Formula; System; Functional; Remark; Result
diamond-cubic Ge; Li–Si defect pair (Liᵢ–Si_{Ge}), at the measured lattice, charge +1, C2v symmetry, local vibrational mode: the highest of 6, shared by the defect's Si and Li; DFT (r2SCAN); -; "KE(defect Si)/KE(mode) 0.46; KE(defect Li)/KE(mode) 0.39; fraction of the mode's kinetic energy on a Ge atom 2.45 Å from the defect's Si atom (larger fraction of 2 such atoms) 0.03; kinetic energy fraction of the mode localized on the smaller contributor of the 2 Ge neighbors at 2.45 Å from the defect Si 0.03; fractional contribution to the mode kinetic energy from a Ge neighbour 2.41 Å away from the Si of the defect 0.03; vibration angle of the defect's Si atom from a ⟨100⟩ direction 5 °"
gaseous SnCl3(O2CH); name: trichloro(formato)tin; CCSD(T)//ωB97X-D3(BJ); not checked against measurements; "first vertical ionization energy 11.76 eV; IE_ad (rearranged cation structure) 10.71 eV; vertical electron affinity 0.93 eV; adiabatic electron affinity EA_ad 2.30 eV; E(neutral) − E(anion) at the anion's equilibrium geometry 3.75 eV"
solid Fe(C11H19Si)2 (C11H19Si has SMILES CC1(C)C=C[C-]([Si](C)(C)C)C=C1); P21/c molecular crystal with 8 formula units in the primitive unit cell; rev-vdW-DF2; "this method missed its lab check on differences between like compounds; this functional's sublimation energies depend on the pseudopotentials"; "static energy of sublimation ΔE_sub, phonons and molecular vibrations excluded 127.1 kJ/mol; Δ_subH at 298 K (approximated by static Δ_subE − 2RT) 122.1 kJ/mol; cohesive energy of the crystal relative to unrelaxed molecules 131.4 kJ/mol; energy change upon gas-phase geometry optimization of a molecule extracted from the crystal -4.3 kJ/mol"
α-cristobalite SiO2(101) with 4.9 single silanols per nm²; "reaction B-O-H* + ZnEt2 → B-O-ZnEt* + C2H6 (next cycle's ligand exchange; following O-H* + BCl3 → O-BCl2* + HCl and then O-BCl2* + H2O → O-BCl(OH)* + HCl and then O-BCl(OH)* + H2O → O-B(OH)2* + HCl; the grafted B is bonded to one O of the surface), 1.63 nm² cell"; r2SCAN+rVV10; -; new Zn-O bond length in the product 1.85 Å
N on O's site near the interface of amorphous HfO2 on amorphous InGa3Zn2O8; 0.6 Å into the amorphous InGa3Zn2O8 from interface 1; TASK; "one site in one model; a metastable level in HSE06; includes a wider rearrangement of the stack; the same calculation in HSE06 missed its lab check"; (+4/+3) charge transition level above the a-InGa₃Zn₂O₈ VBM 1.31 eV
inward diffusion of O at the W(110) surface; the most weakly bound atom of an adsorbed layer of 10.5 O atoms/nm² (6 per cell), with the others left on the surface, from its most stable site up to 2.15 Å deep to that 2.15 to 4.3 Å deep; BEEF-vdW on rescaled rev-vdW-DF2 geometries; "not checked against measurements; not the effective barrier, as the route passes a lower minimum that would trap the atom"; saddle-point energy relative to the initial site, ZPE not included 1.58 eV
GaN (wurtzite), Be content 4.17% and Ge content 4.17% of cation sites; zero stress, one Ga₄₄Be₂Ge₂N₄₈ SQS supercell, coherent switching path through the planar layered-hexagonal structure; DFT (r2SCAN); not checked against measurements; "barrier height for polarization switching 483.9 meV per formula unit; total energy change on polarization reversal with the dopant configuration frozen -0.6 meV per formula unit; switched charge density along c divided by two (Ps) 134.8 μC/cm²"
scandium-doped ZrO₂ in the polar Pca2_1 phase, Sc on 12.5% of cation sites with compensating V_O on 3.12% of O sites; polar-phase (001) in-plane lattice, ε∥ = -2%, this phase in its lowest-energy epitaxial orientation, single quasirandom Zr₂₈Sc₄O₆₂ supercell; r2SCAN+rVV10; not checked against measurements; "smallest pseudocubic lattice constant 4.963 Å; pseudocubic lattice parameter bpc, with apc ≤ bpc ≤ cpc 5.127 Å; long-axis lattice parameter of the pseudocubic cell 5.271 Å"